DFT results

We ran RPBE on Ge3Si [P-3m1] (+1.6% uniaxial strain along [0001], other dimensions held) (remark: without LO-TO splitting) and found that its highest phonon wavenumber at q = 0 (without LO–TO splitting) is 365 cm-1.

When PbSiC₂ [P6₃mc, hexagonal] is calculated with GGA-PBE (remark: without LO-TO splitting), the highest phonon wavenumber at q = 0 (without LO–TO splitting) is 873 cm-1.

We ran PET-MAD-S 1.6 (machine-learned potential) on LiBiPCl [Pmn2₁, orthorhombic] (remark: without LO-TO splitting) and found that its highest phonon wavenumber at q = 0 (without LO–TO splitting) is 332 cm-1.

When TiTaSi₂ [Pm, monoclinic] is calculated with GGA-PBE (remark: without LO-TO splitting), the highest phonon wavenumber at q = 0 (without LO–TO splitting) is 393 cm-1.